DFT results

formula & case & theory & remark & reaction energy ΔE$_{r}$ per molecule inserted into the monolayer (from 3.25 to 3.79 molecules/nm², negative if downhill) [eV] & reaction energy ΔE$_{r}$ per molecule inserted into the monolayer (from 3.79 to 4.55 molecules/nm², negative if downhill) [eV] \\
\hline
bare MgO(100) surface & ordered monolayer of the carboxylic acid C7H6O2 (R-COOH → RCOO* + H*, R = phenyl, H* on a surface anion) & optB88-vdW on rev-vdW-DF2 geometries & not checked against measurements; a small difference, which magnifies errors & -2.7 & -1.8 \\